DFT results

At the rVV10 level, neutral Va_Co in CoCNO2H5Cl2 in C2/c (48 atoms/cell) shows a net magnetic moment of the simulation cell (spin only) of 11 μ_B and a largest on-site spin moment of 2.733 μ_B.

According to WC, Pt_Al in chalcopyrite AlAgS2 in I-42d (1 out of 10) has a net magnetic moment of the simulation cell (spin only) of 2.997 μ_B and a largest on-site spin moment of 1.096 μ_B.

According to r2SCAN+D3(BJ)-ATM, Ca_In in inverse perovskite InTi3N (1 out of 8) (remark: doubtful) has a net magnetic moment of the simulation cell (spin only) of 2.926 μ_B.

According to WC, Cd_P in wurtzite-derived Mg2PN3 (with 25% cadmium) has a net magnetic moment of the simulation cell (spin only) of 3 μ_B and a largest on-site spin moment of 0.749 μ_B.

According to vdW-DF-cx, a neutral In-on-Ir antisite in Mg2IrInO6 in R3 (40-atom cell) (remark: not the ground state) has a net magnetic moment of the simulation cell (spin only) of 8.002 μ_B and a largest on-site spin moment of 1.336 μ_B.

At the DFT-r2SCAN level, Hf_Bi in Bi2SrO6 in P-31m (1 out of 6) shows a net magnetic moment of the simulation cell (spin only) of 1 μ_B and a largest on-site spin moment of 0.127 μ_B.

At the DFT-PBEsol level, Ni_Bi in tetragonal zircon VBiO4 in I41/amd (1 out of 8) shows a net magnetic moment of the simulation cell (spin only) of 3 μ_B and a largest on-site spin moment of 1.779 μ_B.

At the r2SCAN+D3(BJ) level, Ge_B in Be2H4BNO3F2 in R3 (1 out of 4) shows a net magnetic moment of the simulation cell (spin only) of 1 μ_B and a largest on-site spin moment of 0.149 μ_B.